With r2SCAN meta-GGA, we obtain for the (211) Y4Ir7Ga6 surface (Im-3m) a work function of 3.65 eV.
Calculations on the (103) Ti6ON2 surface (P42/mnm) with r2SCAN meta-GGA yield a work function of 3.10 eV.
Calculations on the (100) Hf2Ni3P3 surface (Pnma) (no spin) with r2SCAN meta-GGA yield a work function of 3.79 eV.
Calculations on the (112) BaIn2Al2 surface (I4/mmm) with r2SCAN meta-GGA yield a work function of 3.69 eV.
Calculations on the (211) beta-Mn-type W3Al2C surface with r2SCAN meta-GGA yield a work function of 4.18 eV.
Calculations on the (001) NiAuIn4 surface (P4/mmm) (no spin) with r2SCAN meta-GGA yield a work function of 4.37 eV.
Calculations on the (113) Fe3Ir8 surface (C2/m) with r2SCAN meta-GGA yield a work function of 5.22 eV.
With r2SCAN meta-GGA, we obtain for the (110) Gd3InN surface (Pm-3m) a work function of 2.62 eV.